Calculated properties

| Compound | Space group | Case | Theory | Result |
|---|---|---|---|---|
| α-Ta2C | P-3m1 | shear strain of +3.38% between the [1-100] and [0001] directions | SevenNet-l3i5 (machine-learned potential) | energy relative to the unstrained cell 4.336 meV/atom; shear stress 2.857 GPa |
| orthorhombic Ni2Co7 | Immm | -1% equibiaxial strain in (100) | MEAM (force field) | energy relative to the unstrained cell 2.380 meV/atom; mean in-plane stress, positive in tension -3.514 GPa |